Simulation summary

1. Si(100)-(2×1), with one H on each dimer atom, reaction Si-H* + Ru(dmbd)(CO)3 → Si-Ru(CO)3(dmbd·H)* (Ru(dmbd)(CO)3 = tricarbonyl(2,3-dimethylbutadiene)ruthenium), 1.18 nm² cell: r2SCAN+rVV10 length of the new H-C bond in the product 1.14 Å, length of the new Ru-Si bond in the product 2.53 Å
2. SiCl(ads) on Rh(211), 1.07 nm² cell: r2SCAN+rVV10//rev-vdW-DF2 (remark: the surface itself rearranges; at best metastable in rev-vdW-DF2; the slab's lower magnetic state isn't used) mean formation energy per adsorbate (10.3 per nm², against SiH4(g), HCl(g) and H2(g)) -2.83 eV
3. the reaction SiF3I* → SiF2I* + F* on Si-terminated NbSi2(10-12): RPBE//rev-vdW-DF2 (remark: not checked against measurements) reaction energy (each species adsorbed separately) -0.34 eV
4. non-crystalline In–Ga–Zn oxide with [In]:[Ga]:[Zn] = 2:1:1, O atom (neighbours Zn at 2.00 Å (which has 4 O), Zn at 2.04 Å (4 O), In at 2.07 Å (4 O), In at 2.43 Å (5 O); 3.27 Å from the defect) at an O vacancy (charge +1; the missing O was bonded to 2 In and 2 Zn; nearest metals In at 2.1 Å, Zn at 2.2 Å, In at 2.3 Å, Zn at 2.5 Å and Zn at 3.5 Å): HSE06 on r2SCAN geometries (remark: not checked against measurements; a learned potential made the glass; it may ionize in a larger cell; this form is never the stable one in HSE06) isotropic ¹⁷O hyperfine coupling -46.3 MHz, principal ¹⁷O hyperfine value (smallest in size) -33.6 MHz, principal ¹⁷O hyperfine value (middle in size) -33.8 MHz, principal ¹⁷O hyperfine value (largest in size) -71.5 MHz
5. dissociation of adsorbed CH3CN into adsorbed CH3C and N on the Al/Ni-terminated NiAl(110) surface: optB88-vdW//rev-vdW-DF2 (remark: not checked against measurements) reaction energy (each species adsorbed separately) 0.18 eV
6. amorphous In-Ga-Zn oxide (In:Ga:Zn = 1:1:4), Ga atom (bonded to 4 O; 3.22 Å from the defect) at an O vacancy (charge +2; the missing O was bonded to 2 Ga and 1 Zn; nearest metals Zn at 2.6 Å, Ga at 3.0 Å, Zn at 3.1 Å, Ga at 3.1 Å and In at 3.1 Å): r2SCAN meta-GGA (remark: not checked against measurements; a learned potential made the glass; includes a lasting rearrangement of the glass; without the cell's charged background, about 0.2 eV higher per unit of positive charge; with the core hole its sign may differ) initial-state Ga 1s binding-energy shift (relative to its element's mean in the defect-free film) 0.04 eV, initial-state Ga 1s binding-energy shift (relative to the same atom without the defect) -0.04 eV
7. polar orthorhombic (Pca21) Hf0.5Zr0.5O2 with Sc on 6.25% of the cation sites and compensating vacancies on 1.56% of the O sites, (111) film at +3% biaxial strain, one quasi-random Hf15Zr15Sc2O63 cell, single domain, axis 1 the long one and 3 along the polarization as counted from fluorite: r2SCAN+rVV10 (remark: not checked against measurements) piezoelectric constant e33 -1.74 C/m², piezoelectric constant e31 -3.40 C/m², piezoelectric constant e32 -2.43 C/m², piezoelectric constant e15 -0.43 C/m², piezoelectric constant e24 0.82 C/m²
8. the reaction CHCHO* → CHCO* + H* on Cu(111): harmonic transition-state theory on rev-vdW-DF2 (remark: this method missed its lab check on barriers) log10 of the forward rate constant in s⁻¹ (200 °C) 4.8, log10 of the forward rate constant in s⁻¹ (300 °C) 6.4, log10 of the forward rate constant in s⁻¹ (400 °C) 7.6, log10 of the backward rate constant in s⁻¹ (300 °C, per site at unit coverages) 6.4
9. bcc Mo(110)/CsCl-type OsSi(110) interface, listed from the bottom up, matched at 11:6 surface cells, strained by up to 1.4%, each crystal's close-packed rows turned from the last one's by 9°: r2SCAN + Landauer transport (remark: this method missed its lab check on sharp joins of pure metals; an idealized interface) specific resistance 3.45 fΩ m², mean electron reflection probability (incident from the lower Mo) 83.4 %, mean electron reflection probability (incident from the upper OsSi) 53.0 %, Landauer conductance per area 0.1978 ×10¹⁵ S/m²
10. substitutional Ni at the Mo site 1.5 Å below the Si-terminated Mo3Si(110) surface: rev-vdW-DF2 (remark: this method missed its lab check on pure metals) substitution energy (Ni taken from ferromagnetic solid Ni, Mo returned to solid Mo) 0.99 eV, segregation energy (from the like site 4.1 Å deep, negative if this site is favored) -0.13 eV
11. indium gallium zinc oxide (space group P2/m, no. 10), F(i)–F(i), Ga and Zn ordered in rows, charge 0, on the O site with 2 Ga at 1.89 to 1.90 Å and 2 Zn at 1.99 to 2.34 Å, atom: F with 2 Ga at 1.92 to 1.94 Å, 1 Zn at 2.30 Å, 1 F at 2.42 Å and 4 O at 2.43 to 2.47 Å, part of the defect: HSE06 ΔSCF on r2SCAN geometries (remark: such values missed their lab check, which had only other elements) core-level F 1s binding-energy shift (relative to F on O's site at charge +1) -1.26 eV
12. α-cristobalite SiO2(101) slab bearing 4.9 single silanols (≡Si-OH) per square nanometer of surface, band of the antisymmetric deformation of CH3 bonded to N (8 modes per cell) at the reacting site after the step O-H* + HfCp(NMe2)3 → O-Hf(C5H5)(NMe2)2* + HNMe2, 1.6 nm² cell: r2SCAN+rVV10 (remark: such values missed their lab check in r2SCAN+rVV10; the product may have lower forms) harmonic wavenumber of the band's lowest mode 1440 cm-1, harmonic wavenumber of the band's highest mode 1517 cm-1